DFT results

formula; space group; method; result
CuHf2F11; C2/c; r2SCAN; "unsigned on-site spin magnetic moment (Cu, w/ SOC) 1.26 Bohr magnetons; net spin moment with SOC 2.00 μB per formula unit"
Ba2SnGe3; Fmmm; r2SCAN; "plasma frequency 3.74 eV; Fermi velocity vF (rms) 6.18 ×10⁵ m/s; ρ·λ 23.0 ×10⁻¹⁶ Ω m²; lowest Drude plasma frequency 2.65 eV; Drude plasma energy (maximum over directions) 4.56 eV; ρλ product along the best axis 16.6 ×10⁻¹⁶ Ω m²"
Cs2Cu(CO3)2; C2/m; r2SCAN; magnetic moment per atom 0.00 μ_B/atom
Rb2CuF5; P4/mmm; HSE06; theoretical smallest valence-to-conduction band separation at the same k-point 3.60 eV
ZnGaAlTe2Se2; P1; r2SCAN+rVV10; volume per atom 27.0 Å^3/atom
Ga4SnSe7; Pmn21; r2SCAN+rVV10; "electron occupation of the 4p subshell per selenium atom 4.4; DOS-weighted average of E − E_VBM over occupied Se 4p states -2.49 eV"
ZnAlON; Pmc21; r2SCAN shifted to the HSE06 gap; "theoretical onset energy in excess of the band gap Eg 0.37 eV; direct absorption edge (α = 10 μm⁻¹) 4.60 eV; α_dir(589 nm) 0.00 per μm; η_max of an ideal 0.5 μm thick solar cell (direct transitions only) 4.9 %"
Pd8Te; I4/mmm; r2SCAN; "spectral reflectance R(λ) at 450 nm 59 %; spectral reflectance R(λ) at 550 nm 67 %; spectral reflectance R(λ) at 633 nm 70 %; spectral reflectance R(λ) at 650 nm 71 %"